Simulation summary

vdW-DF-cx gives Li₂TiCl₆ (space group C2/m, #12) a density of 2.36 g cm⁻³.
r2SCAN gives BaCu₂AsF (space group R-3m, #166) a density of 6.44 g cm⁻³, an energy above the lowest-energy combination of other phases of 62 meV/atom, a cohesive energy of 4.22 eV atom⁻¹ and a density of states at the Fermi energy of 0.11 per eV per atom.
r²SCAN+rVV10 gives Ba₃Nb₈O₁₃ (space group Pmmm, #47) a density of 7.03 g cm⁻³, an energy above the lowest-energy combination of other phases of 47 meV/atom, a cohesive energy of 6.81 eV atom⁻¹ and a density of states at the Fermi energy of 0.33 per eV per atom.
In experiments on NbRhSn (F-43m), the density is 9.06 g/cm³ (AgAsMg type, powder, X-ray density). r2SCAN predicts that NbRhSn (space group F-43m, #216) has a density of 8.91 g cm⁻³, an energy above the lowest-energy combination of other phases of -171 meV/atom and a cohesive energy of 5.62 eV atom⁻¹.
r²SCAN+rVV10 gives titanium monochloride (space group R-3m, #166) a density of 3.69 g cm⁻³, an energy above the lowest-energy combination of other phases of -56 meV/atom, a cohesive energy of 4.57 eV atom⁻¹ and a density of states at the Fermi energy of 0.21 per eV per atom.
r2SCAN gives CuCd₇Rh₁₅TiO₃₂ (space group R3m, #160) a density of 7.30 g cm⁻³, an energy above the lowest-energy combination of other phases of 17 meV/atom and a cohesive energy of 4.49 eV atom⁻¹.
r2SCAN predicts that ZrPtGa (space group P-62m) has a density of 11.20 g cm⁻³, an energy above the lowest-energy combination of other phases of 9 meV/atom, a cohesive energy of 5.81 eV atom⁻¹ and a density of states at the Fermi energy of 0.21 per eV per atom.
r²SCAN+rVV10 gives RbIr2P2 (space group I4/mmm) a density of 8.49 g cm⁻³, a cohesive energy of 5.34 eV atom⁻¹ and a density of states at the Fermi energy of 0.22 per eV per atom.